{"compound": "clean (100) surface of germanium with p(2×2) ordering of buckled dimers", "system": "surface Ge atom (bonded to 3 Ge, and to Si of the adsorbate; 0.5 Å below the adsorbate-free surface's top heavy atom) beside reacted Si2Cl6 (split into Cl5Si2 (on Ge) and Cl (on Ge)), coverage 0.78 per nm²", "method": "PBEsol ΔSCF on r2SCAN+rVV10 geometries", "remark": "its lab check passed, but had no case like this; a 3p hole stands in for the 3d one; other products may be lower", "binding energy Eb of the germanium 3d5/2 level with respect to the vacuum level of the surface without adsorbates (calibrated to one measured line) [eV]": 33.95, "ΔBE(Ge 3d5/2) vs. the substrate peak [eV]": 0.13}